With DFT-r2SCAN, we obtain for Zn3BeTe2S2 [C2] an average distance d_avg from Te to the 4 nearest atoms of 2.582 angstrom and an average distance d_avg from S to the 4 nearest atoms of 2.307 angstrom.